DFT results

Zr4I4BrCl3 (#1) | HSE06+D3(BJ) (remark: doubtful) | electron band mass 0.66 m_0
Bi2Ba2O2Te3 (#12) | r²SCAN+D3(BJ) (remark: doubtful) | electron band mass 0.29 m_0
Mg3BeS4 (#121) | SG4 | electron band mass 0.44 m_0
Sn3Cl8 (#14) | r²SCAN+rVV10 | electron band mass 2.59 m_0